Within r2SCAN, Mg$_7$Nd$_4$Ge$_6$ (#12) is found to have a shear modulus of 47.0 GPa, a Young's modulus of 113 GPa, a Poisson ratio of 0.21, a density of 5.05 g/cm³, a hydrostatic bulk modulus of 64.0 GPa and a universal anisotropy index of 0.18. Within r2SCAN+U, Co$_2$Ca$_3$O$_7$ (#9) is found to have a log moment slope with log volume of 1.07 and a hydrostatic bulk modulus of 131 GPa. Within r2SCAN+U+rVV10, MnCo$_2$KCl$_8$ (#148) is found to have a site moments (Co) of 2.61 μB and a site moments (Mn) of -4.18 μB. Cu2ZrF8 (I222) was studied in r2SCAN, where its elastic constant (C11) equals 22.3 GPa, its elastic constant (C12) equals 19.4 GPa, its elastic constant (C13) equals 45.6 GPa, its elastic constant (C22) equals 75.1 GPa, its elastic constant (C23) equals 52.2 GPa and its elastic constant (C33) equals 199 GPa.